DFT results

With SevenNet-0 (machine-learned potential), we obtain for orthorhombic In₂Ga₃As₂Bi₃ in Imm2 (ε_biax = +1.5% in the (001) plane) an elastic strain energy of 1.816 meV/atom and an average of the two in-plane principal stresses (tension taken as positive) of 0.607 GPa. With PBEsol, we obtain for monoclinic Mo₄VNb in P2₁/m (ε_biax = +2.4% in the (001) plane) (remark: doubtful) an elastic strain energy of 20.67 meV/atom. Calculations on trigonal Al₂MgGeO₆ in P-3m1 (ε_biax = -2.4% in the (0001) plane) with LDA yield an elastic strain energy of 16.22 meV/atom and an average of the two in-plane principal stresses (tension taken as positive) of -10.90 GPa. Calculations on chalcopyrite GaCuSe₂ (applied [110]–[001] shear of +3.6%) with PBEsol yield an elastic strain energy of 3.596 meV/atom and a shear stress component of 1.470 GPa. Calculations on hexagonal WC (uniaxial strain ∥ [11-20]: -1.5%) with PET-OMat-S (machine-learned potential) yield an elastic strain energy of 4.775 meV/atom and a uniaxial tensile stress (negative in compression) of -9.717 GPa. Calculations on alpha-Ga₄GeO₈ (uniaxial strain ∥ [010]: -3%) with r2SCAN yield an elastic strain energy of 10.24 meV/atom and a uniaxial tensile stress (negative in compression) of -9.902 GPa. Calculations on antiperovskite Ba3SnO in Pm-3m (+1.2% biaxial strain in the (110) plane) with MACE-MPA-0 (machine-learned potential) yield an elastic strain energy of 2.320 meV/atom and an average of the two in-plane principal stresses (tension taken as positive) of 0.913 GPa. Calculations on rhombohedral In₂CdSiO₆ in R3 (under uniaxial strain of +4.5% in the [0001] direction, other dimensions fixed) with PET-OMAD-S (machine-learned potential) yield an elastic strain energy of 16.88 meV/atom and a uniaxial tensile stress (negative in compression) of 10.32 GPa. With PET-MAD-S 1.6 (machine-learned potential), we obtain for monoclinic SnZrS₂Se₂ in Cm (ε_biax = +3% in the (010) plane, all other strains zero) an elastic strain energy of 13.21 meV/atom and an average of the two in-plane principal stresses (tension taken as positive) of 2.600 GPa. With PBEsol, we obtain for Hf3GeO in Cmcm (-1.2% uniaxial strain along [100]) an elastic strain energy of 1.244 meV/atom and a uniaxial tensile stress (negative in compression) of -1.957 GPa. Calculations on Co6PtNi in C2/m (+2.4% uniaxial strain along [100], other dimensions held) with PET-OMat-S (machine-learned potential) yield an elastic strain energy of 5.954 meV/atom and a uniaxial tensile stress (negative in compression) of 6.724 GPa. Calculations on La6GeTe3S2 in C2/m (+2.4% uniaxial strain along [010]) with PET-OMat-S (machine-learned potential) yield an elastic strain energy of 2.945 meV/atom and a uniaxial tensile stress (negative in compression) of 1.302 GPa. With vdW-DF3-opt2, we obtain for orthorhombic Ru₂Ba₂AsPF₂ in Imma (applied [100]–[001] shear of +1.5%) an elastic strain energy of 0.551 meV/atom and a shear stress component of 0.589 GPa. With PBEsol, we obtain for orthorhombic WO₃ in Pbcn (uniaxial strain ∥ [001]: +2.4%) an elastic strain energy of 2.489 meV/atom and a uniaxial tensile stress (negative in compression) of 1.506 GPa. Calculations on 21H-SiC (ε_biax = +3% in the (0001) plane, all other strains zero) with PET-OMAD-S (machine-learned potential) yield an elastic strain energy of 31.61 meV/atom and an average of the two in-plane principal stresses (tension taken as positive) of 15.31 GPa. Calculations on rhombohedral Sr₄Te₃ in R-3m (uniaxial strain ∥ [1-100]: -1.6%) with LDA (remark: doubtful: this method may have relaxed the cell to another structure than the given one) yield an elastic strain energy of -3.451 meV/atom and a uniaxial tensile stress (negative in compression) of -0.135 GPa. With PET-MAD-S 1.6 (machine-learned potential), we obtain for BaPd2Sb2 in I4/mmm (+3.6% uniaxial strain along [100], other dimensions held) an elastic strain energy of 11.27 meV/atom and a uniaxial tensile stress (negative in compression) of 3.947 GPa. With PBEsol, we obtain for Y5Nb2O12 in C2/m (+2% biaxial strain in the (001) plane, other dimensions held) (remark: doubtful: two programs disagree under PBEsol) an elastic strain energy of 11.48 meV/atom. With PET-OMat-S+D3(BJ) (machine-learned potential), we obtain for tetragonal La₈As₄Sb₃P in I4/mmm (uniaxial strain ∥ [001]: +3%) an elastic strain energy of 11.35 meV/atom and a uniaxial tensile stress (negative in compression) of 3.812 GPa. With PET-OMAD-S+D3(BJ) (machine-learned potential), we obtain for rhombohedral MgGaInO₄ in R3m (ε_biax = -0.8% in the (0001) plane) an elastic strain energy of 1.425 meV/atom and an average of the two in-plane principal stresses (tension taken as positive) of -2.445 GPa. Calculations on Y5ScNi2Zn4 in C2/m (+2% biaxial strain in the (001) plane) with PET-OMAD-S (machine-learned potential) yield an elastic strain energy of 6.065 meV/atom and an average of the two in-plane principal stresses (tension taken as positive) of 2.354 GPa. Calculations on trigonal Eu₂H₃Cl in P-3m1 (ε_biax = +1.6% in the (0001) plane) with PET-OMat-S (machine-learned potential) yield an elastic strain energy of 2.598 meV/atom and an average of the two in-plane principal stresses (tension taken as positive) of 1.577 GPa. Calculations on BaCu2P2 in I4/mmm (+1.2% biaxial strain in the (100) plane) with PET-OMat-S (machine-learned potential) yield an elastic strain energy of 2.067 meV/atom and an average of the two in-plane principal stresses (tension taken as positive) of 1.457 GPa. Calculations on monoclinic CoAuNa₂O₄ in Pm (ε_biax = +1% in the (100) plane) with CHGNet 0.3.0 (machine-learned potential) yield an elastic strain energy of 0.508 meV/atom and an average of the two in-plane principal stresses (tension taken as positive) of 0.554 GPa.